First-principles data

crystal	space group	case	theory	average nearest-neighbor distance [Å]	distance between the top and bottom atomic planes of the slab [Å]	shortest interatomic distance [Å]
NiCoFe₂	P4/mmm	(110)-oriented surface, thickness t = 8.1 Å	PBEsol	2.375	6.279	2.351
TaTe₄	P4/mcc	(110)-oriented surface, thickness t = 9.2 Å	PBEsol	2.832	8.373	2.826